With DFT-LDA, we obtain for the (100) surface of Zr2TiN (Immm) (4.9 Å film) a calculated band-gap energy of 0.00 eV.
With HISS+SOC, we obtain for the (110) surface of CsKSiH6 (F-43m) (5.7 Å film) a calculated band-gap energy of 3.63 eV.
Calculations on a (010)-oriented V3C surface (Pnma) (6.5 Å thick film) with HISS yield a calculated band-gap energy of 0.00 eV.
With HSE12s, we obtain for VIr3 (Pm-3m) a calculated band-gap energy of 0.00 eV.
Calculations on a (10-10) film of Be3N2 (about 7 Å thick, with Zn for the outermost Be) with HSE06 hybrid DFT yield a calculated band-gap energy of 2.64 eV.
With DFT (PBEsol), we obtain for a (010)-oriented ordered AlP0.6As0.4 surface (Cm) (5.9 Å thick film) a calculated band-gap energy of 0.29 eV.
With GW (G₀W₀@r2SCAN), we obtain for a (010)-oriented SiS2 surface (Pna21) (11.6 Å thick film) a calculated band-gap energy of 4.98 eV.
With HSE06 hybrid DFT, we obtain for the (001) surface of BiGaSe3 (P21/m) (20.0 Å film) a calculated band-gap energy of 1.08 eV.
Calculations on the (100) surface of InGaAs2 (P-4m2) (18.7 Å film) with mBEEF yield a calculated band-gap energy of 0.74 eV. Experiment gives Ga0.5In0.5As (alloy) a band gap of 0.8 eV (polycrystal, 100 K, direct, n = 5e16 to 2.5e18 cm-3, photoconductivity).
Calculations on Ga3In3P4Sb2 (Cm) with GW (G₀W₀@r2SCAN) yield a calculated band-gap energy of 0.79 eV.
Calculations on a film, in (110) orientation, of AuPt2Hf (thickness ~12 Å, Pd replacing the outermost Au atoms) with DFT (PBEsol) yield a calculated band-gap energy of 0.00 eV.
With HSE06 hybrid DFT, we obtain for a (111)-oriented AuCu3-type Sn3U surface (10.5 Å thick film) (remark: not the ground state) a calculated band-gap energy of 0.00 eV. Experimentally, bulk Sn3U (Pm-3m) has a band gap of 0 eV (a metal, no gap).
With HSE06 hybrid DFT, we obtain for a (100)-oriented InTeS surface (Cmcm) (7.8 Å thick film) a calculated band-gap energy of 0.00 eV.
With HSE12, we obtain for MnK2GeF6 (R-3) a calculated band-gap energy of 4.60 eV.
Calculations on a (110)-oriented B2 ThSe surface (20.4 Å thick film) with DFT (PBEsol) yield a calculated band-gap energy of 0.00 eV. In the lab, bulk ThSe (Fm-3m) shows a band gap of 0 eV (a metal, no gap).
Calculations on a (001)-oriented rock-salt PbPo surface (13.1 Å thick film) with r2SCAN meta-GGA yield a calculated band-gap energy of 1.06 eV.
Calculations on a (100)-oriented tetragonal WCoSr2O6 surface (8.3 Å thick film) with HSE06 hybrid DFT (remark: not the ground state) yield a calculated band-gap energy of 1.85 eV.
Calculations on ordered Cd0.2Zn0.8S0.8Te0.2 (C2) with HSE06 hybrid DFT yield a calculated band-gap energy of 1.41 eV.
With HSE06 hybrid DFT, we obtain for a film, in (110) orientation, of Al4CoIr5 (thickness ~8 Å, Ni replacing the outermost Co atoms) a calculated band-gap energy of 0.00 eV.
With HSE06 hybrid DFT, we obtain for a (001) film of Co3PtNi2 (about 10 Å thick) a calculated band-gap energy of 0.00 eV.
With HSE06 hybrid DFT, we obtain for InTiHf3 (Cmcm) a calculated band-gap energy of 0.00 eV.
Calculations on a (0001)-oriented U2N3 surface (P-3m1) (5.7 Å thick film) with rVV10 yield a calculated band-gap energy of 0.00 eV.
With HSE06 hybrid DFT, we obtain for AlZn2AgSe4 (Pm) a calculated band-gap energy of 1.12 eV.
With HISS, we obtain for a (001)-oriented RuMn5Nb6 surface (Immm) (19.4 Å thick film) a calculated band-gap energy of 0.00 eV.